Calculated properties

Crystal  Symmetry  System  Functional  Remark  Result
Sc5AsTe5  C2/m  (100) surface, 12.0 Å film  DFT (LDA)  doubtful: it includes the strain energy of another functional's geometry  surface energy per unit area 1.14 J/m²
Pd7CuP2  I4/mmm  -  DFT-PBEsol  -  ΔHf -0.40 eV per atom
La6C2N  C2/m  (010) surface, 7.3 Å film  DFT-PBEsol  -  WF 2.47 eV
La₃ZnIn₂  P4/mmm, tetragonal  -  DFT (r2SCAN)  -  density of states within about 0.2 eV of the Fermi energy 0.799 states/eV per atom
IrRh2Zn  I4/mmm  -  PET-OMAD-S (machine-learned potential)  -  frequency of the lowest Γ-point optical mode (negative values denote imaginary frequencies) 160.2 cm⁻¹
Ra₂SrPo₃(101̄0) slab  P3̄m1, trigonal  17.4 Å thick film  HISS  doubtful: it includes the strain energy of another functional's geometry  surface energy per unit area 0.62 J/m²
Ag₂HgGeTe₄  I4̄, tetragonal  Pt substitutional on Ag (site 1 of 2), site fraction 1/8  hybrid DFT (HSE06)  doubtful: it includes the strain energy of another functional's geometry  substitution energy E_sub 0.80 eV
KNaO  Cmmm  -  GW (G0W0@r2SCAN)  -  computed VBM–CBM gap 2.07 eV
In3AsSSe2  Pmn21  (100) surface, 8.2 Å film  hybrid DFT (HSE06)  -  ionization energy 6.16 eV
UIrGa₅  P4/mmm, tetragonal  Si substitutional on Ga (12-fold site), site fraction 1/20  hybrid DFT (HSE06)  -  substitution energy E_sub 0.08 eV
WVO₄(0 1 0) slab  Pbcn, orthorhombic  16.6 Å thick film  DFT-PBEsol  not the ground state  surface energy per unit area 1.62 J/m²
HfNb₇C₆Si₂  P3m1, trigonal  W substitutional on Nb (site 5 of 7), 14.3% W doping  HISS  -  density of states within about 0.4 eV of the Fermi energy 0.270 states/eV per atom
Hf5S7Se3  Cm  sheet, 2 layers  rVV10  -  energy of cleavage 0.39 J/m²
EuHBr  P4/nmm  (100) surface, 4.1 Å film  DFT-PBEsol  -  ionization energy 3.32 eV
AlP3  -  (10-11) film, about 10 Å thick, with Ge for the outermost Al  DFT (r2SCAN)  -  density of states within about 0.2 eV of the Fermi energy 0.295 states/eV per atom
Ag₂TeI₄  I4/m, tetragonal  -  hybrid DFT (HSE06)  -  computed Eg (direct) 2.506 eV